crystal	case	method	remark	result
OH-terminated α-cristobalite SiO2(101) bearing 4.9 single Si–OH groups per square nanometer	surface O atom (bonded to Si, and to B of the adsorbate; 0.3 Å below the adsorbate-free surface's top heavy atom) beside the adsorbed product of the step O-BCl2* + NH3 → O-BCl(NH2)* + HCl (earlier: BCl3 binds at O-H and loses Cl as HCl), adsorbed at an areal density of 0.61/nm²	PBEsol ΔSCF on r²SCAN+rVV10 geometries	its lab check passed, but had no case like this; the product may have lower forms	O 1s binding energy (referenced to the vacuum level of the adsorbate-free surface, calibrated to one measured line) 538.36 eV; E_B(O 1s) − E_B(substrate O 1s) 0.42 eV
HfO2/SiO2/(110) Si heterostructure	mean line of the regular O atoms inside the amorphous HfO2 in a stack	r²SCAN ΔSCF on HSE06 geometries	one small model of the interface; includes this model's interface dipole	E_B(O 1s) relative to the Si VBM, calibrated with one experimental line 530.42 eV
hydroxylated monoclinic HfO2(-111) surface (2.3 terminal OH/nm², 2.3 bridging OH/nm²)	surface O atom (bonded to 2 Hf, and to Hf of the adsorbate; 0.6 Å below the adsorbate-free surface's top heavy atom) beside the adsorbed product of the step O-H* + HfI4 → O-HfI3* + HI, adsorbed at an areal density of 0.76/nm²	HSE06 ΔSCF on r²SCAN+rVV10 geometries	its lab check passed, but had no case like this; the product may have lower forms	O 1s binding energy (referenced to the vacuum level of the adsorbate-free surface, calibrated to one measured line) 535.38 eV; E_B(O 1s) − E_B(substrate O 1s) 0.18 eV
OH-terminated amorphous InGaZnO4 (6.9 OH nm⁻²)	surface O atom (bonded to 2 H and Zn; donating an H bond to Cl, donating 2 H bonds to O; 0.2 Å below the adsorbate-free surface's top heavy atom) beside reacted ClF3 (split into ClF2O (with O from the slab, on In) and F (on In)), adsorbed at an areal density of 0.86/nm²	r²SCAN ΔSCF on r²SCAN+rVV10 geometries	its lab check passed, but had no case like this; one small patch, and a learned potential made the glass; the surface is metastable, as it has a lower form; other products may be lower	O 1s binding energy (referenced to the vacuum level of the adsorbate-free surface, calibrated to one measured line) 538.07 eV; E_B(O 1s) − E_B(substrate O 1s) 3.52 eV; O 1s XPS shift due to initial-state effects, measured from the substrate's own peak 1.92 eV; final-state (screening) contribution to the O 1s binding energy shift from the substrate line 1.60 eV